Computed values

## V3CrSe8 (R-3m), sheet, 2 layers
SCAN+rVV10 results
magnetization M: 0.45 Bohr magnetons per atom

## Mn2GaGe (I4mm, #107), (110) facet, 5.7 Å film
PBEsol results
remark: doubtful
magnetization M: 0.04 Bohr magnetons per atom

## RuCo5Ni (R3m, #160), (11-20) facet, 5.0 Å film
PBEsol results
magnetization M: 1.30 Bohr magnetons per atom

## RuNi2Cu2 (R-3m, #166), (11-20) facet, 6.4 Å film
WC results
magnetization M: 0.16 Bohr magnetons per atom

## MnPtFe10 (P1, #1)
PBEsol results
remark: doubtful
magnetization M: 0.04 Bohr magnetons per atom

## Rb4IrO4 (C2/m, #12), (010) facet, 9.7 Å film
HSE03 results
magnetization M: 0.33 Bohr magnetons per atom

## Mn2Fe2PdNi3 (P4/mmm), (110) surface, 5.6 Å film
r2SCAN results
magnetization M: 2.10 Bohr magnetons per atom

## Fe8CoRhPt2 (C2/m, #12)
mBEEF results
magnetization M: 2.29 Bohr magnetons per atom

## Fe3Pd5 (Cmmm, #65)
PBEsol results
magnetization M: 1.34 Bohr magnetons per atom

## FeN4 (P-1), (110) surface, 3.6 Å film
HSE06 results
magnetization M: 0.40 Bohr magnetons per atom

## Ba2DySbO6 (Fm-3m)
PBEsol results
magnetization M: 0.50 Bohr magnetons per atom

## CoNiPt2 (P-1, #2)
r2SCAN results
magnetization M: 0.91 Bohr magnetons per atom